{"compound": "O-vacancy defect near the interface between SiO2 and Si(001)", "system": "0.1 Å into the Si from interface 1, total charge 0, reaction: Si-Si + HCl → Si-Cl + H-Si", "method": "r²SCAN", "remark": "one path at one site in one model; only H's modes are counted; not checked against measurements", "ΔE_ZPE‡ (forward, H) [eV]": -0.077, "ZPE correction to the forward barrier (D) [eV]": -0.054, "change in reverse barrier height due to zero-point energy, H case [eV]": -0.110, "ZPE(transition state) − ZPE(final state) for deuterium [eV]": -0.078, "reaction ZPE change, products minus reactants, with ¹H [eV]": 0.033, "difference in zero-point energy between products and reactants, with deuterium [eV]": 0.023}
{"compound": "all-amorphous HfO2-on-Al2O3 stack", "system": "Hf atom (bonded to 1 H at 1.90 Å and 5 O at 2.04 to 2.16 Å; bonded to the added H; 1.5 Å into the amorphous HfO2 from the interface) at an O vacancy with added H (charge +1; 0.5 Å into the amorphous HfO2 from the interface) in a stack", "method": "r2SCAN ΔSCF on HSE06 geometries", "remark": "atoms' shifts narrowly missed their lab check; one small model of the interface; includes a wider rearrangement of the stack; atoms move off their sites; the frozen core made Hf's shifts 21% too large in test molecules", "change in the same atom's Hf 4f binding energy on introducing the defect [eV]": -0.11}
{"compound": "CH3CH(CH3)NCC* on Co/Si-terminated CoSi2(110)", "method": "r2SCAN+rVV10//rev-vdW-DF2", "remark": "the same calculation in rev-vdW-DF2 missed its lab check", "formation energy relative to CH4(g), NH3(g) and H2(g) [eV]": 5.78}
{"compound": "extra Rh atom in amorphous SiO2 with one OH group per six Si", "system": "cell average, taking the minimum-energy configuration from each cell", "method": "r²SCAN", "remark": "not checked against measurements; the glass is a bond-switching model", "(1+/2+) CTL above the VBM [eV]": 1.02, "(0/1+) CTL above the VBM [eV]": 3.21, "acceptor ionization energy (1-/0) [eV]": 4.52}
{"compound": "alpha-Al2O3", "space_group": "R-3c, no. 167", "system": "aluminum-site yttrium adjacent to aluminum-site magnesium (Y_Al–Mg_Al), charge +2, spin 3/2, about C1 symmetry, nucleus: O with 2 Al at 1.91 to 1.92 Å, 1 Mg at 2.00 Å, 1 Y at 2.12 Å and 1 O at 2.18 Å, 2.62 Å from the atom with the most spin", "method": "PBEsol on HSE06 geometries", "isotropic ¹⁷O hyperfine constant A_iso [MHz]": -16.1, "uniaxial hyperfine constant b of the oxygen-17 nucleus (A∥ = a + 2b) [MHz]": -15.0, "¹⁷O quadrupole coupling constant [MHz]": -4.09, "Voronoi spin population of the atom [electrons]": 0.296}
{"compound": "slab model of the orthorhombic Pca21 HfO2 (011) surface (free-standing, 6 cation layers)", "system": "P ∥ c, 3 H2O(ads) per face and 1 H⁺ transferred (+ face → − face) per 37 Å² cell", "method": "LDA on r2SCAN+rVV10 geometries", "remark": "not checked against measurements; the bare film is only metastable", "H2O uptake energy per cell with respect to the clean slab (negative values favor uptake) [eV]": -12.049}
{"compound": "the reaction HfHCpCl2* → HfCpCl2* + H* on Hf/N-terminated HfN(100)", "method": "rev-vdW-DF2", "d(Hf–H) at the transition state for the bond being cleaved [Å]": 3.35, "imaginary frequency of the transition state (magnitude, rigid slab) [cm^-1]": 222, "Bader charge on the adsorbate in the transition state (net) [e]": -0.96, "E_ZPE(TS) − E_ZPE(IS) [eV]": -0.09}
{"compound": "OH⁻-mediated Si–N bond breaking in the SiF3-NHSiH3 cluster model of silicon nitride in water", "system": "6 additional explicit H₂O, etchant at 1 mol L⁻¹, alternative pathway (associative) rather than the lowest found", "method": "ωB97M-V/SMD//B3LYP-D4", "remark": "this method missed its lab check; ωB97M-V's Si-N barriers are far below those from measured etch rates", "activation free energy at 25 °C (largest rise from the reactants or any earlier minimum) [kJ/mol]": 64.1}
{"compound": "Er-substituted SrZrO3 perovskite (2 Er replacing Zr, 1 O vacancy, 8-f.u. cell)", "system": "min-energy config. found, stress = 0, SG Pm, axes apc ≤ bpc ≤ cpc", "method": "GGA-PBEsol", "remark": "not checked against measurements", "lattice parameter a [Å]": 4.098, "b-axis length [Å]": 4.122, "c [Å]": 4.129, "V_cell/Z [Å3]": 69.74, "average cation–anion–cation bond angle between linked octahedra [°]": 153.5, "max. cell-angle deviation from 90° [°]": 0.7}
{"compound": "regular Si-O bond in the near-interface region of SiO2 on the (001) surface of Si0.5Ge0.5 strained to Si", "system": "0.6 Å into the Si0.5Ge0.5 from interface 1, total charge 0, reaction: Si-O + HF → Si-F + H-O", "method": "HISS", "remark": "one path at one site in one model; not checked against measurements", "activation barrier in the forward direction [eV]": 1.06, "reverse reaction barrier [eV]": 0.53, "total-energy change from initial to final state [eV]": 0.53}
{"compound": "non-crystalline SiO2 with 4.1 F atoms per square nanometre", "system": "etch step (*O)2SiF2 + Cl2(g) → (*O)SiClF2 + *OCl (Cl2 breaking the Si-O back bond; once the site has reacted with 1 HF), starting geometry around one Si atom: Si-F bonds of 1.56 and 1.57 Å, Si-O bonds of 1.60 and 1.60 Å, in a cell of 1.45 nm²", "method": "transition-state theory on RPBE//r2SCAN+rVV10", "remark": "r2SCAN+rVV10 missed its lab check on barriers; a lower path may exist; one patch of a glass that a learned potential made; one site of one small amorphous model; the surface is metastable, as it has a lower form", "log10(rate/s⁻¹) per free site, from the gas at 1 Torr and 25 °C": -63.7, "log10(rate/s⁻¹) per free site, from the gas at 1 Torr and 250 °C": -35.8, "log10(rate/s⁻¹) per free site, from the gas at 1 Torr and 600 °C": -20.8}
{"compound": "Ta2N", "space_group": "P-31m, no. 162", "system": "vacancy-mediated scandium diffusion, occupying the Ta lattice site, associated with a missing Ta atom", "method": "PBEsol on r2SCAN geometries", "remark": "not checked against measurements", "solute–vacancy binding enthalpy at 0 K (positive when the pair is bound) [eV]": -0.01}
{"compound": "diamond cubic Si", "system": "interstitial nickel atom adjacent to tin on a lattice site (Ni_i–Sn_Si), charge +1, spin 1/2, about Cs symmetry, nucleus: Si with 4 Si at 2.34 to 2.37 Å, 4.46 Å from the atom with the most spin, mean of 2 alike", "method": "DD-PBE0 on HSE06 geometries", "remark": "sensitive to the k-mesh; the isotropic part lacks core polarization", "isotropic hyperfine interaction with the ²⁹Si nucleus [MHz]": -3.25, "b(²⁹Si) (A∥ = a + 2b) [MHz]": -2.68}
{"compound": "reaction Ni(CH2CHCH2)(Cp)* → Ni(CH2CCH2)(Cp)* + H* on Ni-terminated δ-Ni2Si(100) (axes b < a < c) precovered with 5.7 CH3 per nm²", "system": "1.05 nm² surface supercell", "method": "r2SCAN+rVV10//rev-vdW-DF2", "remark": "the same calculation in rev-vdW-DF2 missed its lab check on clean surfaces' barriers; the layer rearranges into a higher form than its reference, and a lower one may exist", "activation energy (Ea) relative to the adsorbed reactant state [eV]": 0.83}
{"compound": "a single Pt adatom on Cu(100) under 3% of biaxial tension", "method": "r2SCAN+rVV10", "nearest-neighbour distance to Cu at the preferred adsorption site [Å]": 2.44, "elevation above the unadsorbed surface's outermost atom at the energetically lowest site [Å]": 1.52, "Bader charge in the most favourable adsorption site [e]": -0.58, "absolute Hirshfeld spin moment of the adatom at its most stable site [μB]": 0.00}
{"compound": "RhCl(CO)2* ⟶ RhCl(CO)* + CO* on Al/Rh-terminated RhAl(110) with a CH3 areal density of 5.9 per nm²", "system": "1.01 nm² surface supercell", "method": "optB88-vdW//rev-vdW-DF2", "remark": "the same calculation in rev-vdW-DF2 missed its lab check on clean surfaces' barriers; it may split as it lands", "activation energy (Ea) relative to the adsorbed reactant state [eV]": 0.37}
{"compound": "Hf0.5Zr0.5O2:Ca (Pca2₁, 6.25% cation-site substitution, 3.12% of O sites vacant for charge balance)", "system": "Hf15Zr15Ca2O62 SQS supercell, one configuration, matched to the polar phase's (111) plane at +2% biaxial strain, own lowest-energy orientation", "method": "r2SCAN+rVV10", "remark": "not checked against measurements", "pseudocubic short-axis length [Å]": 5.089, "pseudocubic lattice parameter bpc, with apc ≤ bpc ≤ cpc [Å]": 5.134, "length of the longest pseudocubic cell edge [Å]": 5.288}
{"compound": "N replacing O near the interface of an amorphous HfO2 layer on amorphous InGaZn4O7", "system": "a-InGaZn4O7 side, 0.8 Å from interface 2, local coordination 1 Hf + 1 In + 2 Zn", "method": "HISS", "remark": "one site in one model; the glass itself may hold the carrier; includes a wider rearrangement of the stack; not converged with the cell's size; the same calculation in HSE06 missed its lab check", "+4/-1 CTL referenced to the VBM of amorphous InGaZn4O7 [eV]": 2.66}
{"compound": "dissociation of adsorbed Ti(CH3)Cl3 into adsorbed Ti(CH2)Cl3 and H on the Si-terminated C54-TiSi2(111) surface precovered with 8.8 CH3/nm²", "system": "1.36 nm² surface supercell", "method": "r2SCAN+rVV10//rev-vdW-DF2", "remark": "the same calculation in rev-vdW-DF2 missed its lab check on clean surfaces' barriers; the surface itself rearranges; the layer rearranges into a higher form than its reference, and a lower one may exist; may include a further rebuilding of the surface; the clean surface was searched harder than the layer; it binds differently on the clean surface", "ΔEa,app (covered − clean), with gas-phase reference states [eV]": 1.73}
{"compound": "amorphous Ga-Zn oxide (Ga:Zn = 1:5)", "system": "Zn atom (bonded to 4 O at 1.95 to 1.99 Å) (the lower in coupling of 2 such), defect-free, quenched sample 7", "method": "HSE06 on r2SCAN geometries", "remark": "such values missed their lab check; a learned potential made the glass", "⁶⁷Zn quadrupolar coupling constant C_Q [MHz]": 13.4}
{"compound": "amorphous InGaZnO4 surface model (OH coverage = 6.9 nm⁻²)", "system": "band of the Al-O stretch of O bonded to Al, Ga and In (mixed with the In-O stretch of O bonded to Al, Ga and In; one mode per cell) at the reacting site before the step O-AlMe(OiPr)* + H2O → O-Al(OH)(OiPr)* + CH4 (earlier: AlMe2(OiPr) monomer binds at O-H and loses Me as CH4), 1.2 nm² supercell", "method": "GGA-PBEsol", "remark": "such values missed their lab check in r2SCAN+rVV10; one small patch, and a learned potential made the glass", "band position (harmonic approximation) [cm^-1]": 716}
{"compound": "V_O + N near the interface of a-La2O3 on a-HfO2", "system": "0.5 Å into the a-HfO2 from interface 1", "method": "r²SCAN", "remark": "one site in one model; a metastable level in HSE06; includes a wider rearrangement of the stack; the same calculation in HSE06 missed its lab check", "+3/+2 CTL referenced to the VBM of amorphous La2O3 [eV]": 1.53, "+2/+1 CTL referenced to the VBM of amorphous La2O3 [eV]": 0.55, "+1/0 CTL referenced to the VBM of amorphous La2O3 [eV]": 1.30}
{"compound": "Sr and Ge co-doped wurtzite GaN (4.17% and 4.17% of cation sites, respectively)", "system": "zero pressure, single Ga44Sr2Ge2N48 SQS realization, lowest switching path found with all atoms free to move independently, 48 f.u.", "method": "HSE06 on r2SCAN+rVV10 geometries", "remark": "not checked against measurements", "transition-state energy for polarization switching, relative to the initial polar state [meV per formula unit]": 99.9}
{"compound": "bilayer of GaSe-type Ga2SeTe (Te-Ga-Ga-Se from the bottom) on ZrSe2 in AbC AbbA stacking", "system": "anion positions in capital letters, lowest plane first, strained to remove the lattice mismatch", "method": "LDA", "remark": "not checked against measurements; rough, as the gap is nearly or fully closed", "vertical distance between the nearest atomic planes of adjacent layers [Å]": 3.008, "electrostatic potential offset between vacuum plateaus (top minus bottom) [mV]": 150.9, "wavenumber of the rigid-layer shear mode [cm^-1]": 17.6, "interlayer breathing frequency ωLB in the rigid-layer model [cm^-1]": 31.4}
{"compound": "solution-phase reaction H2O2 + HfF3(NH2) → NH3 + HfF3(OOH) (solvent: water)", "system": "1 mol dm⁻³ in pure water, undissociated forms, no explicit solvent", "method": "ωB97M-V/SMD//B3LYP-D4", "remark": "checked against only a few measurements", "Gibbs free energy change for the reaction at 25 °C [kJ/mol]": -71.0, "electronic reaction energy [kJ/mol]": -79.5}
{"compound": "reaction 4 Ti(CH3)Cl3(g) + NH3(g) → TiN(s) + 3 TiCl4(g) + CH3(g) + 3 CH4(g)", "method": "rev-vdW-DF2", "remark": "this method missed its lab check, putting depositions too far uphill", "ZPE-uncorrected reaction energy (electronic energies only) [eV]": -3.19, "Gibbs free energy of reaction at 200 °C and 1 bar partial pressure of each gas [eV]": -3.90, "Gibbs free energy of reaction at 300 °C and 1 bar partial pressure of each gas [eV]": -4.03, "Gibbs free energy of reaction at 400 °C and 1 bar partial pressure of each gas [eV]": -4.15}
{"compound": "adsorbate-free monoclinic ZrO2(-111)", "system": "band of the rock of CH3 bonded to N (mixed with the antisymmetric N-C stretch of CH3 bonded to N; the 2nd highest in wavenumber of 3 such; 3 modes per cell) at the reacting site after the step SiMe3(NMe2) → SiMe3* + NMe2*, 1.3 nm² supercell", "method": "GGA-PBEsol", "remark": "not checked against measurements; the product may have lower forms; rough, from few k-points", "IR intensity per cell summed over both in-plane directions [km/mol]": 88}
{"compound": "decomposition of surface-bound CHC to surface-bound C2 and H on Ru(0001) with 11.8 coadsorbed F atoms per nm²", "system": "1.02 nm² surface supercell", "method": "rev-vdW-DF2", "remark": "not checked against measurements; the layer rearranges into a higher form than its reference, and a lower one may exist", "reaction energy with each species adsorbed separately [eV]": 1.27}
{"compound": "wurtzite ZnO", "system": "zinc-site vanadium, charge +1, spin 1, about C3v symmetry, nucleus: Zn with 4 O at 1.95 to 2.02 Å, 3.27 Å from the atom with the most spin, mean of 6 alike", "method": "PBEsol on HSE06 geometries", "zinc-67 nuclear quadrupole coupling constant (NQCC) [MHz]": 11.2, "Voronoi spin population of the atom [electrons]": 0.005}
{"compound": "amorphous indium gallium oxide with an atomic In:Ga ratio of 1:5", "system": "Ga atom (bonded to 5 O; 3.66 Å from the defect) at interstitial H (charge -1; as H on metal; nearest metals Ga at 1.5 Å, Ga at 3.0 Å, Ga at 3.0 Å, Ga at 3.2 Å and Ga at 3.3 Å)", "method": "LAK on r2SCAN geometries", "remark": "such values missed their lab check; a learned potential made the glass; usually not the lowest form at this charge", "C_Q (e²qQ/h) of ⁷¹Ga [MHz]": 16.2}
{"compound": "SiO2 on Si3N4", "system": "N atom (bonded to 1 N at 1.49 Å, 2 Si at 1.81 to 1.88 Å and 1 Al at 1.97 Å; bonded to the added Al; 2.7 Å into the amorphous Si3N4 from the interface) at a Si dangling bond (backed by three N) with Al in place of the Si (charge +2; 1.4 Å into the amorphous Si3N4 from the interface) in a stack", "method": "r2SCAN ΔSCF on HSE06 geometries", "remark": "atoms' shifts narrowly missed their lab check; one small model of the interface; atoms move off their sites", "change in the same atom's N 1s binding energy on introducing the defect [eV]": 3.76}
{"compound": "Mo", "space_group": "Im-3m, no. 229", "system": "(100) cleavage through a layer of substitutional Fe on Mo sites, 2.52 Fe atoms/nm² (1 per 4 primitive surface cells), charge-neutral supercell, cleaved between atomic layers 1.58 Å apart", "method": "PBEsol on rescaled r2SCAN geometries", "remark": "not checked against measurements; may be of another magnetic state; not fully relaxed", "relaxed work of separation W_sep (both surfaces combined) [J/m²]": 6.69}